Computed values

A Cl atom (bonded to Si; one of 2 alike) of intact adsorbed SiMeCl3 on p(2×2)-O/Ir(111) (0.25 ML, fcc hollow) (coverage = 0.98/nm2) was studied in r2SCAN ΔSCF on r2SCAN+rVV10 geometries (remark: its lab check passed, but had no case like this; at best metastable, as a reacted form is lower; the hole is probably overscreened in this small cell; a charge-transfer final state, so the main line may lie higher), where its BE(Cl 2p3/2) relative to the Fermi edge with single-line experimental calibration equals 200.06 eV.
Within PBEsol ΔSCF on r2SCAN+rVV10 geometries, a Cl atom (in Cl4Hf; bonded to Hf, and to Ga of the surface; accepting an H bond from N) of reacted HfCl4 (turned into Cl4FHf (with F from the slab, on F and Ga)) on GaN(10-10), with one F on each top Ga and one H on each top N (coverage = 1.01/nm2) (remark: its lab check passed, but had no case like this; other products may be lower) is found to have a Cl 2p3/2 BE (vs. E_vac of the adsorbate-free surface, one-point calibration to experiment) of 205.29 eV.
Within r2SCAN ΔSCF on r2SCAN+rVV10 geometries, a Cl atom (bonded to Ti; Cl-Ti 2.17 Å) of intact adsorbed TiCl4 on monoclinic HfO₂(001) after fluorination, with 7.6 F atoms/nm² in bridge sites (coverage = 0.95/nm2) (remark: its lab check passed, but had no case like this; one of several forms of this termination; the surface is metastable, as it has a lower form) is found to have a Cl 2p3/2 BE (vs. E_vac of the adsorbate-free surface, one-point calibration to experiment) of 204.77 eV.
Within HSE06 ΔSCF on r2SCAN+rVV10 geometries, a Cl atom (bonded to Al, and to Al of the surface; Cl-Al 2.56 Å, Cl-surface Al 2.21 Å) of intact adsorbed AlCl3 on AlN(0001) surface with three F atoms per four surface Al atoms (coverage = 1.00/nm2) (remark: its lab check passed, but had no case like this; the slab has an unscreened polarization field; partly dissociated, with a bond stretched by over 18%; the slab's own field lowers the top's lines by roughly 0.55 eV against the substrate's; at best metastable, as a reacted form is lower; a bond of the surface opens) is found to have a Cl 2p3/2 BE (vs. E_vac of the adsorbate-free surface, one-point calibration to experiment) of 205.31 eV.
A Cl atom (bonded to Ge, and to Ru of the surface) of intact adsorbed GeCl4 on Ru(0001)-(2×2) with 0.25 ML of O in hcp sites (coverage = 0.99/nm2) was studied in PBEsol ΔSCF on r2SCAN+rVV10 geometries (remark: its lab check passed, but had no case like this; at best metastable, as a reacted form is lower), where its BE(Cl 2p3/2) relative to the Fermi edge with single-line experimental calibration equals 199.50 eV.
A Cl atom (bonded to 3 Pt of the surface; one of 2 alike) of reacted Cl2 (split into 2 × Cl (on Pt)) on pristine Pt(111) (coverage = 0.94/nm2) was studied in r2SCAN ΔSCF on r2SCAN+rVV10 geometries (remark: other products may be lower), where its BE(Cl 2p3/2) relative to the Fermi edge with single-line experimental calibration equals 198.37 eV.
Within PBEsol ΔSCF on r2SCAN+rVV10 geometries, a Cl atom (bonded to Si of the surface; one of 2 alike) of intact adsorbed InCl3 on bare NiSi(010), in the setting Pnma, whose b is the shortest axis (coverage 0.89 per nm²) (remark: its lab check passed, but had no case like this; the thin slab distorts; the surface is metastable, as it has a lower form; partly dissociated, with a bond stretched by over 18%; at best metastable, as a reacted form is lower) is found to have a BE(Cl 2p3/2) relative to the Fermi edge with single-line experimental calibration of 198.91 eV.
A Cl atom (in Cl2Zr; bonded to Zr; one of 2 alike) of the adsorbed product of the step O-H* + O-ZrCl3* → (O)2ZrCl2* + HCl (earlier: ZrCl4 binds at O-H and loses Cl as HCl) on hydroxylated α-Al₂O₃(0001) termination with 15.3 μ-OH/nm² (coverage = 0.73/nm2) was studied in r2SCAN ΔSCF on r2SCAN+rVV10 geometries (remark: its lab check passed, but had no case like this; the product may have lower forms), where its Cl 2p3/2 BE (vs. E_vac of the adsorbate-free surface, one-point calibration to experiment) equals 202.58 eV.
Within HSE06 ΔSCF on r2SCAN+rVV10 geometries, a Cl atom (bonded to Al; one of 3 alike) of intact adsorbed AlCl3 on amorphous SiO2 with 4.1 F per nm² (coverage 0.69 per nm²) (remark: its lab check passed, but had no case like this; one small patch, and a learned potential made the glass; the surface is metastable, as it has a lower form) is found to have a Cl 2p3/2 BE (vs. E_vac of the adsorbate-free surface, one-point calibration to experiment) of 204.76 eV.